Computed values

compound	system	theory	remark	distance from O to its nearest bonded Hf neighbour [Å]	maximum O–Hf bond length [Å]	O–Hf(ads) bond length [Å]
bare monoclinic HfO2(-111)	surface O atom (bonded to 2 Hf, and to Hf of the adsorbate; level with the adsorbate-free surface's top heavy atom) beside the adsorbed product of the step HfCl4 → HfCl3* + Cl*, coverage 0.76 per nm²	r²SCAN+rVV10	the product may have lower forms	2.09	2.24	1.95